Calculated properties

| crystal | symmetry | system | measured | functional | result |
|---|---|---|---|---|---|
| HfZrPtSe6 | P3m1, #156 | - | - | r2SCAN+D3(BJ) | theoretical smallest direct gap 1.050 eV |
| NaSnN | P63mc, #186 | - | - | MN15 | theoretical smallest direct gap 3.953 eV |
| ordered Cs0.5Na0.5Br | R-3m, #166 | under 3 GPa | - | HISS | theoretical smallest direct gap 5.886 eV |
| Cs2Al2As2S | C2/m, #12 | under 6 GPa | - | B3LYP | theoretical smallest direct gap 3.056 eV |
| α-quartz germanium dioxide | P3121, #152 | +3% (0001) biaxial strain, out-of-plane dimension fixed | unstrained GeO2 (hexagonal, quartz type, P3121): band gap 6.6 eV | r2SCAN meta-GGA | theoretical smallest direct gap 4.210 eV |
| NaY2AgSe4 | P2/m, #10 | uniaxially strained by -3% along [010], zero transverse strain | - | HSE06 hybrid DFT | theoretical smallest direct gap 2.637 eV; strain-induced change in total energy 7.491 meV/atom; σ (uniaxial, tension positive) -3.310 GPa |
| InGa2P3 | I-4m2, #119 | +3% (001) biaxial strain, out-of-plane dimension fixed | - | HSE06 hybrid DFT | theoretical smallest direct gap 1.643 eV |
| Be3ZnSeTe3 | Pm, #6 | under biaxial strain of -2% in the (100) plane | - | DFT (PBEsol) | theoretical smallest direct gap 1.271 eV |
| InP (indium phosphide) | P42/mnm, #136 | - | InP (cubic (-43m), F-43m): band gap 1.35 eV | M06-2X | theoretical smallest direct gap 3.854 eV |
| Ga6P2As3Sb | P3m1, #156 | at the lattice parameters of Al6P2As3Sb | - | HSE06 hybrid DFT | theoretical smallest direct gap 0.313 eV |
| Cd2Zn2Se3Te | Pm, #6 | strained +4.5% in shear between [001] and [010] | - | HSE06 hybrid DFT | theoretical smallest direct gap 1.596 eV; strain-induced change in total energy 3.359 meV/atom; shearing stress 0.868 GPa |
| SnZnSe2 | P63mc, #186 | - | - | HISS+SOC | theoretical smallest direct gap 1.780 eV |
| CaMg2P2 | P-3m1, #164 | - | - | HSE06 hybrid DFT | theoretical smallest direct gap 3.207 eV |
| CsBaAs | P4/nmm, #129 | - | - | r2SCAN0 | theoretical smallest direct gap 2.157 eV |
| ordered Sc0.5In0.5N | P-4m2, #115 | -0.75% strain applied along the [001] axis | - | sX-LDA | theoretical smallest direct gap 2.487 eV |
| 27R-SiC | R3m | -3% uniaxial strain along [1-100] | unstrained SiC (3C, F-43m): smallest direct gap 6.0 eV (298 K) | r2SCAN0 | theoretical smallest direct gap 5.192 eV |
| Al3PSb2 | P3m1 | +1.6% uniaxial strain along [0001] | - | DFT-LDA | theoretical smallest direct gap 0.161 eV |
| LaYV2O8 | I-4, #82 | - | - | HSE06 hybrid DFT | theoretical smallest direct gap 4.529 eV |
| Ca2SrBr6 | P-62m, #189 | - | - | vdW-DF2 | theoretical smallest direct gap 3.577 eV |
| SrS (strontium sulfide) | P63/mmc, #194 | - | SrS (phase not stated): smallest direct gap 4.83 eV (2 K, at X) | AM05 | theoretical smallest direct gap 2.804 eV |
| Cs2LiIrBr6 | P-3m1 | - | - | TM | theoretical smallest direct gap 1.806 eV |
| ZrAs2O6F2 | P-3m1 | at 4 GPa | - | DFT-LDA | theoretical smallest direct gap 3.675 eV |
| ordered Ge0.5Si0.5O2 | Cmmm, #65 | - | - | HSE06 hybrid DFT | theoretical smallest direct gap 5.322 eV |
| Al5N2P3 | R3m, #160 | -1.6% strain applied along the [11-20] axis | - | HISS | theoretical smallest direct gap 1.001 eV; strain-induced change in total energy 2.121 meV/atom; σ (uniaxial, tension positive) -2.710 GPa |